Simulation summary

Within r²SCAN, Ba2Ir7O18 in P-1 is found to have a Ba 5d PDOS at EF (states/eV/Ba atom) of 0.049, an Ir 5d PDOS at EF (states/eV/Ir atom) of 0.71 and an O 2p PDOS at EF (states/eV/O atom) of 0.23.
Within r²SCAN, Cu5Ga4 intermetallic in P-1 is found to have a Cu–Ga nearest-neighbor distance of 2.53 angstrom.